We ran r2SCAN meta-GGA on the (100) surface of KLaPdO3 (C2/m) and found that its surface energy is 0.6 J/m2.

We ran r2SCAN meta-GGA on the (111) surface of Bi2GeO5 (Cmc21) and found that its surface energy is 0.9 J/m2.

We ran r2SCAN meta-GGA on the (001) surface of CoIr (Pmma) and found that its surface energy is 2.5 J/m2.

When the (132) surface of Sc5VRu6 (Cmmm) is calculated with r2SCAN meta-GGA, the surface energy is 2.1 J/m2.

When the (114) surface of VCo2B4 (Immm) (no spin) is calculated with r2SCAN meta-GGA, the surface energy is 2.9 J/m2.

We ran r2SCAN meta-GGA on the (121) surface of Ag8Mg15HgGa8Te32 (I-4) and found that its surface energy is 0.4 J/m2.

We ran r2SCAN meta-GGA on Ta$_2$MoBe$_2$(221) (#127) and found that its surface energy is 3.3 J/m2.

When PtAs(10$\bar{1}$1) (#194) is calculated with r2SCAN meta-GGA, the surface energy is 0.6 J/m2.

We ran r2SCAN+rVV10 on In$_2$AsP(102) (#122) and found that its surface energy is 0.8 J/m2.

We ran r2SCAN meta-GGA on LaMgSi$_2$(118) (#141) and found that its surface energy is 1.0 J/m2.

When ThGe$_2$(131) (#65) is calculated with DFT (PBEsol), the surface energy is 1.2 J/m2.

When CdZn$_4$S$_5$(11$\bar{2}$0) (#186) is calculated with r2SCAN meta-GGA, the surface energy is 0.4 J/m2.

We ran r2SCAN+U+rVV10 on the (001) surface of Ca2TaMoO6 (P21/c) and found that its surface energy is 1.6 J/m2.

When LiNbO3-type MgSnO$_3$(0001) is calculated with r2SCAN meta-GGA (remark: may be polar), the surface energy is 1.8 J/m2.

We ran r2SCAN meta-GGA on Pd$_3$Bi(221) (#51) and found that its surface energy is 1.0 J/m2.

We ran r2SCAN meta-GGA on the (0001) surface of Al8BC5 (R-3m) and found that its surface energy is 1.2 J/m2.